Computed values

Crystal	Symmetry	Case	Method	Remark	Result
amorphous In-Zn oxide (In:Zn = 1:1)	-	Zn atom (bonded to 4 O; 3.86 Å from the defect) at an O vacancy (charge 0; the missing O was bonded to 2 In and 1 Zn; nearest metals Zn at 1.7 Å, In at 1.7 Å, In at 2.1 Å, In at 3.2 Å and In at 3.4 Å)	HSE06 on r2SCAN geometries	such values missed their lab check; a learned potential made the glass	zinc-67 quadrupolar coupling C_Q 31.9 MHz
amorphous InGaZnO4 of low density (5.53 g/cm³)	-	O atom (bonded to 1 In and 2 Ga at 1.84 to 2.23 Å), defect-free, quenched sample 1	HSE06 on r2SCAN geometries	such values missed their lab check; a learned potential made the glass	¹⁷O C_Q 5.35 MHz
SiO2	P3121	α-quartz structure, in tension along [0001], other stresses relaxed	r2SCAN meta-GGA	past the first instability in r2SCAN	lateral strain normal to both the tensile axis and [2-1-10] at 47.5% elongation -11.4 %
InP (F-43m) with Be on 6.25% of the In sites (1.2×10²¹ cm⁻³)	-	periodic array of neutral dopants, at the undoped r2SCAN+rVV10 lattice, no spin-orbit coupling	r2SCAN meta-GGA	the same calculation in HSE06 missed its lab check	calculated E_g(doped) − E_g(undoped), taken between host-like band edges 0.025 eV
monoclinic HfO2	-	C replacing O (C_O), 3-fold Hf-coordinated O site, mean distance 2.08 Å, total magnetic moment 1 μB for q = +5 and 0 μB for q = +4	DD-r2SCAN	it has rearranged away from the named sites; one charge is never the lowest (negative U); one vibration describes it poorly; from an extrapolated curve; such values missed their lab check	dimensionless Huang–Rhys coupling constant S for the defect relaxing in charge state +5 from its charge +4 geometry 65
orthorhombic GeSe	-	In replacing Ge (In_Ge)	r2SCAN+rVV10	-	QTAIM charge of the In atom with the defect in the 0 charge state 0.86 e; QTAIM charge of the In atom with the defect in the -1 charge state 0.67 e
amorphous Ta2O5 with 4.7×10¹⁴ OH/cm²	-	reaction Ru(acac)2(CO)2 → Ru(acac)(CO)2* + acac* (Ru(acac)2(CO)2 = bis(acetylacetonato)dicarbonylruthenium), 1.27 nm² periodic slab model	rev-vdW-DF2//r2SCAN+rVV10	r2SCAN+rVV10 missed its lab check on barriers; crowded by its periodic images; from a constrained structure, not a true saddle; one patch of a glass that a learned potential made; the slab has a lower form	activation barrier from the adsorbed state 2.04 eV
wurtzite AlN with Ti replacing Al at the 180° domain wall on (11-20)	-	(11-20) armchair IDB, defect in the +1 charge state, 107 Å² of wall per defect, wall constrained to stay flat while moving	LDA on r2SCAN+rVV10 geometries	not checked against measurements	activation energy for motion of an equal area of pristine domain wall 1.946 eV
the aqueous cleavage of the B-O bond of [B(OH)F2-OSiH3]⁻ (a cluster model of borosilicate glass) by HF	-	3 further explicit waters, etchant at 1 mol/L, dissociative path	r2SCAN-D4/SMD//B3LYP-D4	this method missed its lab check; the change with temperature is unreliable; rough, as its top isn't a saddle	log10 of the reaction rate per bond in 1/s from the Eyring equation at 80 °C with 1 M etchant 2.0
CsCl-type LiAg	Pm-3m	r2SCAN structure	HSE06 hybrid DFT	-	average Fermi velocity 12.9 ×10⁵ m/s
rutile-based superlattice of TiO2 and ZrO2 layered parallel to the (100) plane	-	2 and 1 cation planes in turn, stress-free, space group Pnn2, the ideal rutile cell's axes	PBEsol on r2SCAN+rVV10 geometries	not checked against measurements; the rutile cell can't hold a distortion that may lower it	mean Ti Born charge Z* parallel to a 5.69 e; mean Born charge of titanium in the b direction 5.99 e; mean Ti Born charge Z* parallel to the c axis 6.56 e; mean Zr Born charge Z* parallel to a 6.45 e; mean Born charge of zirconium in the b direction 5.95 e; mean Zr Born charge Z* parallel to the c axis 6.45 e
Mo(110) with an adatom	-	reaction Mo(CO)5* → Mo(CO)5(g) at the added Mo atom (originally bonded to 4 Mo), 1.75 nm² cell	RPBE//r2SCAN+rVV10	not checked against measurements; a ligand lies nearer to the terrace than to the adatom; a state may be metastable	energy change on desorption of the etch product 3.89 eV